Crystal; Space group; Functional; Remark; Result
Ag₃Ni₂O₄; #194; r2SCAN; -; average spin moment ms per Ni site including the moments it induces 1.08 Bohr magnetons
MnGe2O6; P42/mnm; r2SCAN+U; -; average spin moment ms per Mn site including the moments it induces 3 Bohr magnetons
NbCo₂Rh; #123; r2SCAN; -; average spin moment ms per Co site including the moments it induces 0.89 Bohr magnetons
Ca₂MnGaS₅; #36; r2SCAN; -; average spin moment ms per Mn site including the moments it induces 4 Bohr magnetons
Rb₃V₂F₇; #139; r2SCAN+U; -; average spin moment ms per V site including the moments it induces 3 Bohr magnetons
Cu₂NiSiO₅; #12; r2SCAN+U; -; average spin moment ms per Ni site including the moments it induces 2 Bohr magnetons
MnIn₂SbO₈; #65; r2SCAN; -; average spin moment ms per Mn site including the moments it induces 2 Bohr magnetons
BaMnO₄; #19; r2SCAN+U; -; average spin moment ms per Mn site including the moments it induces 1 Bohr magnetons
BiMnNbO₅; #2; r2SCAN+U; -; average spin moment ms per Mn site including the moments it induces 5 Bohr magnetons
C₉H₄FeN₂O₄; #14; r2SCAN+rVV10; -; average spin moment ms per Fe site including the moments it induces 4 Bohr magnetons
Ba₂SrSbO₆; #225; r2SCAN; -; average spin moment ms per O site including the moments it induces 0.17 Bohr magnetons
RbKFe₂Cl₈; #12; r2SCAN+U+rVV10; -; average spin moment ms per Fe site including the moments it induces 5 Bohr magnetons
Li₂Mn(SO₄)₂; #14; r2SCAN+U; -; average spin moment ms per Mn site including the moments it induces 5 Bohr magnetons
kröhnkite (Na₂Cu(SO₄)₂·2H₂O); -; r2SCAN+U; -; average spin moment ms per Cu site including the moments it induces 1 Bohr magnetons
Na₃Ag₂HP₄O₁₄; #2; r2SCAN; -; average spin moment ms per Ag site including the moments it induces 1 Bohr magnetons
MnSb₂O₆Se; #15; r2SCAN+U; -; average spin moment ms per Mn site including the moments it induces 5 Bohr magnetons
Nb₆AlSn; #200; r2SCAN; -; average spin moment ms per Nb site including the moments it induces 0.22 Bohr magnetons
WOI₃; #136; r2SCAN+U+rVV10; -; average spin moment ms per W site including the moments it induces 1 Bohr magnetons
CaNi(SeO₄)₂; #148; r2SCAN+U; -; average spin moment ms per Ni site including the moments it induces 2 Bohr magnetons
KRu(PO₄)₂; #2; r2SCAN; -; average spin moment ms per Ru site including the moments it induces 3 Bohr magnetons
BaZnMn₂F₈; #10; r2SCAN+U; -; average spin moment ms per Mn site including the moments it induces 5 Bohr magnetons
K₂ReI₆; #14; r2SCAN+rVV10; -; average spin moment ms per Re site including the moments it induces 3 Bohr magnetons
Ti₂VZn; #123; r2SCAN; With all its spins parallel, the crystal lies 65 meV per spin above this order in r2SCAN, which is far less than in the model. So its spins don't follow the model, and none of these values can be relied on; average spin moment ms per V site including the moments it induces 2.37 Bohr magnetons
CrOF; #59; r2SCAN+U+rVV10; -; average spin moment ms per Cr site including the moments it induces 3 Bohr magnetons
CdCo2F6; P-31m; r2SCAN+U; -; average spin moment ms per Co site including the moments it induces 3 Bohr magnetons
CrAl₂; #63; r2SCAN; -; average spin moment ms per Cr site including the moments it induces 2.2 Bohr magnetons
Ba2Pt3RhO12; R-3m; r2SCAN; -; "average spin moment ms per Pt site including the moments it induces 1 Bohr magnetons; average spin moment ms per Rh site including the moments it induces 1.99 Bohr magnetons"
Sr₂PtRhO₆; #12; r2SCAN; -; average spin moment ms per Rh site including the moments it induces 1 Bohr magnetons
C₁₂H₆MnN₂O₄; #15; r2SCAN+rVV10; -; average spin moment ms per Mn site including the moments it induces 5 Bohr magnetons
MnPF; #2; r2SCAN; -; average spin moment ms per Mn site including the moments it induces 4.3 Bohr magnetons
Cs₂LiAgF₆; #164; r2SCAN; -; average spin moment ms per Ag site including the moments it induces 2 Bohr magnetons
CoMo₂Sb₂O₁₀; #15; r2SCAN+U; -; average spin moment ms per Co site including the moments it induces 3 Bohr magnetons